First-principles data

At the r²SCAN+rVV10 level, a surface Al atom (bonded to 3 N, and to N of the adsorbate; 0.1 Å above the adsorbate-free surface's top heavy atom; one of 3 alike) beside reacted ZrCp(NMe2)3 (split into C9H17N2Zr (on Al and N) and C2H6N (on Al)) on clean AlN(10-10) slab (coverage 0.59 per nm²) (remark: other products may be lower) shows a minimum bond distance r$_{min}$(Al–N) of 1.79 Å, a distance from Al to its farthest bonded N neighbor of 1.92 Å and an Al(surface)-N(adsorbate) bond distance of 1.99 Å.